First-principles data

* monoclinic GaAl3N2As2 in #8, under biaxial strain of -1.5% in the (010) plane: HSE06 calculated VBM–CBM gap 0.70 eV
* tetragonal LiZn2GaS4 in #121: HSE06 calculated VBM–CBM gap 3.71 eV
* beta-W-type Nb3In, +1.5% [110] uniaxial strain, lateral dimensions fixed: PBEsol calculated VBM–CBM gap 0.00 eV [experiment: unstrained Nb3In (Pm-3n): band gap = 0 eV (a metal, no gap)]
* rhombohedral Cd2Zn3Se3Te2 in #160, at 2 gigapascals: SOGGA calculated VBM–CBM gap 0.00 eV
* rhombohedral In3GaAl3As7 in #160: r2SCAN calculated VBM–CBM gap 0.66 eV
* cubic Rb2SiH6 in #225, under biaxial strain of -2% in the (111) plane: r2SCAN calculated VBM–CBM gap 2.63 eV
* tetragonal Ni3Ga in #139: WC calculated VBM–CBM gap 0.00 eV [experiment: Ni3Ga (Cu3Au type, Pm-3m): band gap = 0 eV (a metal, no gap)]
* NaInHfF6 in P312: HSE06 calculated VBM–CBM gap 5.19 eV
* MoTe2F in R-3m, on the lattice of CrTe2F: MS-B86bl calculated VBM–CBM gap 0.00 eV
* trigonal Sb2CuTe4 in #156, using the Sb2AgTe4 cell parameters: OFR2 calculated VBM–CBM gap 0.00 eV
* triclinic C16H4Cl4N4 in #2, at 1.5 gigapascals: rVV10 calculated VBM–CBM gap 1.48 eV
* monoclinic Fe5Pt2 in #12: TM calculated VBM–CBM gap 0.00 eV